{"formula": "ordered MgP₀.₅Sb₁.₅", "sg": "Cmc2₁", "xc": "rev-vdW-DF2", "mean atomic volume [Å^3/atom]": 31}
{"formula": "AlYF₆", "sg": "Fm3̄m", "xc": "PET-MAD-S 1.6+D3(BJ) (machine-learned potential)", "mean atomic volume [Å^3/atom]": 16}